First-principles data

Formula  System  Method  Remark  Result
monoclinic hafnium dioxide  W(Hf)–Mg(Hf) complex, charge -2, spin 1, about C1 symmetry, nucleus: Hf with 7 O at 2.06 to 2.25 Å, 3.41 Å from the atom with the most spin  DD-PBE0 on HSE06 geometries  hardly checked against measurements for such a metal; the isotropic part lacks core polarization  isotropic ¹⁷⁷Hf hyperfine coupling a 8.13 MHz; axial ¹⁷⁷Hf hyperfine coupling b (A∥ = a + 2b) -0.24 MHz
cubic indium sesquioxide  Y(In) defect, C2 site of the In sublattice, net charge +2, 1x10^20 defects per cm^3, ignoring scattering by free electrons and holes  HSE06 (partly with r²SCAN force constants) + T-matrix and Boltzmann transport  the same calculation in r2SCAN missed its lab check on dopants that give free carriers  lattice thermal conductivity at 300 K (with only the defect's mass change) 12.7 W/(m K)
clean (100) face of germanium with p(2×2)-ordered buckled dimers  band of the C-H stretch of CH2 bonded to C and N (the lower in wavenumber of 2 such; one mode per cell) at the reacting site after the step Hf(NEtMe)4 → Hf(NEtMe)3* + NEtMe*, A_cell = 1.3 nm²  GGA-PBEsol  not checked against measurements; another conformer than in r2SCAN+rVV10; the product may have lower forms  infrared intensity (per cell, field normal to the surface) 1.4 km/mol
Rh atom dissolved interstitially in amorphous Al₂SiO₅  E_F − E_VBM = E_g/2  PBEsol on r²SCAN geometries  not checked against measurements; a learned potential made the glass; this method may prefer other sites  most stable charge state 1 e
gaseous ZnMe2(PMe3)  name: dimethyl(trimethylphosphine)zinc  G0W0@ωB97X-D3(BJ)//ωB97X-D3(BJ)  not checked against measurements  binding energy of occupied level 2 (counted from the highest, with levels of like energy grouped) 8.5 eV; binding energy of occupied level 3 (counted from the highest, with levels of like energy grouped) 11.2 eV; binding energy of occupied level 4 (counted from the highest, with levels of like energy grouped) 12.4 eV; binding energy of occupied level 5 (counted from the highest, with levels of like energy grouped) 12.5 eV; binding energy of occupied level 6 (counted from the highest, with levels of like energy grouped) 12.8 eV; binding energy of occupied level 7 (counted from the highest, with levels of like energy grouped) 14.2 eV
single Ni adatom on the Al(110) surface  -  transition-state theory on r²SCAN+rVV10  this method missed its lab check on barriers; the adatom is metastable, as it's lower once it enters or rearranges the surface; the prefactor is assumed, and may be tenfold off  rate per path of exchange with a surface atom (25 °C) 4400 s⁻¹; rate per path of exchange with a surface atom (100 °C) 280000 s⁻¹; rate per path of exchange with a surface atom (250 °C) 3.2e+07 s⁻¹; rate per path of exchange with a surface atom (400 °C) 4.4e+08 s⁻¹
reaction Ru(Me-amd)2(CO)2* → Ru(CH3NC(CH3)NCH2)(Me-amd)(CO)2* + H* on Ru(10-15) precovered with 11.8 H per nm²  1.69 nm² cell, Me-amd: N,N'-dimethylacetamidinate  harmonic transition-state theory on RPBE//rev-vdW-DF2  any barrier to entering the layer is left out; may be too fast, as any rise to the separated fragments isn't counted  log10 of the reaction probability per collision from the gas (300 °C, if the layer doesn't block it) -20.3
C on Ga's site with added H near the interface of SiO2 on the polar faces of GaN  3.7 Å deep in GaN, interface 1, Ga-face (0001) GaN/SiO₂  HSE06 hybrid DFT  one site in one model; not checked against measurements  binding energy (positive if bound) relative to a free H atom (charge 0 before and after) 3.76 eV; binding energy (positive if bound) relative to a free H atom (Fermi level at the CBM of GaN) 3.70 eV